[ωB97X-D3(BJ)] transition state of the gas-phase oxidative addition Mo(EtCp)2 + H2O → MoH(EtCp)2(OH), triplet PES: r(O–H) for the bond being broken = 1.63 Å, O-H Mayer bond order (breaking bond) = 0.17, incipient Mo–O bond distance = 2.53 Å, Mayer bond order of the incipient Mo···O bond = 0.44, incipient Mo–H bond distance = 1.69 Å, Mayer bond order of the incipient Mo···H bond = 0.70
[r2SCAN+rVV10] antipolar orthorhombic (Pbca) HfO2 doped with 6.25 cat.% Pr, charge-compensated by oxygen vacancies on 1.56% of the O sites, cell and ions relaxed to zero stress, single Hf30Pr2O63 SQS cell: volume per cation = 33.59 Å^3
[GGA-PBEsol] La- and W-codoped o-ZrO2 (Pca2₁), La at 6.25% and W at 3.12% of the cation sublattice, zero external stress, single Zr29La2WO64 SQS cell, concerted ferroelectric switching via tetragonal geometry (remark: the same calculation in r2SCAN+rVV10 missed its lab check; real films switch at far lower fields): intrinsic coercive field for forward switching, from the steepest slope of the energy path = 6.4 MV/cm, intrinsic coercive field from max. dE/dP along the path, backward switching = 8.0 MV/cm
[r²SCAN] m-HfO2(-111) bearing 2.3 nm⁻² terminal and 2.3 nm⁻² bridging OH, then with F substituted for OH at 3.1 nm⁻², recoil ejection of HfF from the surface, outward-normal kick to the whole HfF group incl. shared ligands, 6 Hf-O and 1 F-Hf bonds to the surface, Hf 2.66 Å below the highest atom, 1.31 nm² cell, 0 K (remark: not checked against measurements): energy cost of removing a neutral HfF group with both fragment and surface held rigid = 21.06 eV
[PBEsol ΔSCF on HSE06 geometries] As-terminated GaAs(001)/Al2O3 heterostructure, As atom (bonded to 1 As at 2.48 Å, 2 Ga at 2.49 to 2.57 Å and 1 Al at 2.72 Å; 2.5 Å from the defect's centre; 0.9 Å into the GaAs from the interface) at an As dangling bond (backed by two Ga and one Al) (charge +1; 1.0 Å into the GaAs from the interface) in a stack (remark: atoms' shifts narrowly missed their lab check; one small model of the interface): As 3d binding energy shift with respect to the same atom without the defect = 1.12 eV, ΔE_B^initial(As 3d) vs. the same atom without the defect = 1.14 eV, core-hole screening contribution to the As 3d shift with respect to the same atom in the absence of the defect = -0.02 eV
[HSE06 on r2SCAN+rVV10 geometries] monoclinic (P21/c) HfO2 with Ba on 6.25% of the cation sites and Ta on 12.5% of the cation sites, stress-free, one quasi-random Hf26Ta4Ba2O64 cell (remark: not checked against measurements): highest occupied level relative to that of the polar Pca2_1 phase, aligned at the anions = -0.29 eV, conduction-band offset relative to the polar Pca21 phase (anion-aligned) = 0.14 eV
[r2SCAN+rVV10] (01-12) GaF3 at the fivefold site, reaction Ga* + 3 F* + 2 HBr(g) → Ga vacancy + GaFBr2(g) + 2 HF(g) at a top Ga atom (originally bonded to 5 F), in-plane supercell area: 2.01 nm2 (remark: this method missed its lab check on which materials etch): total reaction energy per atom removed = 3.67 eV
[GGA-PBEsol] c-BN, interstitial palladium (Pd_i) diffusion, path: the lowest for long-range travel, charge 0 (remark: not checked against measurements): migration energy = 2.11 eV, pressure derivative of the migration barrier, dE_m/dP = -0.3 Å^3, rate of change of the diffusion barrier with equibiaxial tensile strain in the (001) plane, lowest value over orientations = -42 meV/%, dE_m/dε for in-plane biaxial strain, (001) plane (ε > 0 in tension, max. over orientations) = 46 meV/%, minimum strain derivative of the migration barrier over orientations, uniaxial stress along [110] (tensile strain positive) = -67 meV/%, (∂E_m/∂ε)_max over orientations, uniaxial stress along [110], tension positive = 91 meV/%
[PBEsol on HSE06 geometries] cubic Y2O3 (space group Ia-3), Co on Y's site, charge +2, spin 3, on the Y site with 6 O at a mean 2.28 Å, about C1 symmetry, nucleus: Y with 6 O at 2.20 to 2.45 Å, 3.81 Å from the atom with the most spin (remark: hardly checked against measurements for such a metal; a lower, rearranged state exists; the isotropic part lacks core polarization): A_iso(⁸⁹Y) = 0.77 MHz, axial component b of the ⁸⁹Y hyperfine tensor (where A∥ = a + 2b) = -0.25 MHz
[BEEF-vdW on rescaled rev-vdW-DF2 geometries] δ-Ni2Si(100), Ni termination, with F in a subsurface interstitial site, axes b < a < c, 1.9 F atoms/nm², most stable site 2.15 to 4.3 Å deep (remark: the same calculation in rev-vdW-DF2 missed its lab check on pure metals; the clean slab may be magnetic; metastable, as a structure with a displaced host atom lies lower): fluorine incorporation energy for μ_F = E(HF) − ½ E(H2) (gas-phase references, negative if exothermic) = 3.46 eV
[r2SCAN molecular dynamics] (10-10)-oriented ruthenium with 13.1 × 10¹⁴ oxygen atoms/cm² added to its bare surface, recoil ejection of O from the surface, outermost surface O, 2-fold coordinated to Ru, one run after a 5.101 eV kick straight out along the normal, lateral cell area 0.92 nm², 0 K: E_kin,⊥ of the O atom at 7.35 fs = 3.20 eV, E_kin,⊥ of the O atom at 17.44 fs = 1.52 eV, E_kin,⊥ of the O atom at 32.83 fs = 0.58 eV, E_kin,⊥ of the O atom at 53.83 fs = 0.32 eV
[DD-r2SCAN] α-Al2O3 (space group R-3c), C on O's site next to La on Al's site, in its lowest form at each charge (remark: the supercell may bias an open shell's anisotropy; not checked against measurements): dE_f/dε_∥ ((001) biaxial strain, tension positive, charge state -1, E_F = E_VBM) = -925 meV/%, dE_f/dε for uniaxial stress ∥ [100] (ε > 0 in tension, q = -1, E_F = E_VBM, min. over orientations) = -352 meV/%, max. dE_f/dε over orientations (uniaxial stress ∥ [100], tensile ε > 0, q = -1, E_F = E_VBM) = -307 meV/%
[PW6B95-D3(BJ)//ωB97X-D3(BJ)] the gas-phase abstraction Si(CH3)3(N(CH3)2) + NH2 → Si(CH3)3(N(CH2)(CH3)) + NH3: enthalpy change from reactants to products at 298 K = -72.7 kJ/mol
[optB88-vdW//rev-vdW-DF2] CH3CHCH3 adsorbed on the Al/Cu-terminated (001) surface of η2-CuAl, indexed with b < c < a (remark: the same calculation in rev-vdW-DF2 missed its lab check): formation energy relative to CH4(g) and H2(g) = 1.10 eV
[RPBE] lone In adatom at a step of Ag(100) whose edge runs along a close-packed row: E_step − E_terrace (adatom at the lower step edge) = -0.189 eV
[PBEsol on HSE06 geometries] 2H-AlN, Ge_Al-Zr_Al associate, charge +1, spin 1/2, about Cs symmetry, nucleus: Zr with 5 N at 2.04 to 2.71 Å, part of the defect and with the most spin (remark: this charge is never the stable one): Voronoi spin population of the atom = 0.517 electrons